First-principles data

Calculations on Ag3 Ca1 O4 V1 (P-1, triclinic) (spin polarisation off) with r2SCAN+U yield a volume per atom of 14.1 Å³/atom.
With r2SCAN meta-GGA, we obtain for Cr1 Pt8 W3 (Pmmm, orthorhombic) a shear modulus G of 132 GPa and a Young's modulus of 344 GPa.
With evGW0, we obtain for VSi19CN29H10 (P1, triclinic) a calculated VBM–CBM gap of 2.67 eV.
Calculations on CoPtBe2 (Fm-3m) with r2SCAN meta-GGA yield a magnetic moment per atom of 0.00 Bohr magnetons per atom.
Calculations on Ge2 Si1 (C2, monoclinic) with r2SCAN meta-GGA yield a magnetic moment per atom of 0.00 Bohr magnetons per atom.
Calculations on Be4 C3 Mo1 (P6_3/mmc, hexagonal) with HSE06 hybrid DFT yield a calculated minimum direct energy gap of 0.86 eV.
With r2SCAN meta-GGA, we obtain for Fe5 Ga6 Pd1 (Immm, orthorhombic) a magnetic moment per atom of 0.00 Bohr magnetons per atom.
With r2SCAN+U, we obtain for Fe8 Ga2 Mg1 O16 Ti1 (I-42d, tetragonal) a mass per unit volume of 5.01 g/cm^3.